Computed values

| Compound | Space group | System | Functional | Remark | Result |
|---|---|---|---|---|---|
| BaAu2NbS4 | Cm | - | r2SCAN | - | total magnetic moment per atom 0.0 μB/atom |
| WFe2CoP2 | Pmn21, no. 31 | (112) surface | r2SCAN | - | surface energy per unit area 1.8 J m⁻² |
| CaSc2Si2 | P2/c, no. 13 | - | r2SCAN | the magnetic order is undecided | largest local moment 0.24 μ_B; magnetisation μ_0M 0.07 T; abs(P(E_F)) 35 %; E(lowest non-FM order) − E(FM) 0.0 meV per magnetic atom |
| ZrMn2FeRh4Ga2 | C2/m, no. 12 | - | r2SCAN | - | heat of formation -0.6 eV per atom |
| TiIn2Sn | Cmce, no. 64 | - | r2SCAN | - | atomic volume 26 Å³ per atom |
| Sr3RhO5 | Pcca, no. 54 | - | r2SCAN | - | mass density 5.64 g cm⁻³; energy relative to the most stable decomposition products 21 meV per atom; atomization energy per atom 5.16 eV per atom; density of states at the Fermi energy 0.30 per eV per atom |
| Nb4Si3 | Cmcm, no. 63 | - | r2SCAN | - | mass density 6.78 g cm⁻³; energy relative to the most stable decomposition products 153 meV per atom; atomization energy per atom 6.22 eV per atom; density of states at the Fermi energy 0.37 per eV per atom |
| AgSc2O2(PO4) | P-1, no. 2 | - | r²SCAN+rVV10 | - | mass density 4.59 g cm⁻³; energy relative to the most stable decomposition products 79 meV per atom; atomization energy per atom 6.09 eV per atom |
| Ac2InWO3N3 | R3, no. 146 | - | r2SCAN | - | total magnetic moment per atom 0.0 μB/atom |
| GaSi | P-1, no. 2 | - | r2SCAN | - | atomic volume 20 Å³ per atom |
| SrB2TeO6 | P21/c | no spin | r2SCAN | - | mass density 4.20 g cm⁻³; atomization energy per atom 5.69 eV per atom |
| Fe3Zn | Fm-3m, no. 225 | double counting: fixed, bands: pbesol, kelvin: 600 | PBEsol+DMFT at 600 K with a fixed double counting, paramagnetic | - | band gap of the paramagnetic state from DMFT 0.0 eV; largest long-lived local moment along one axis in paramagnetic DMFT 2.22 μ_B; max. local √⟨m_z²⟩ (DMFT) 2.54 μ_B |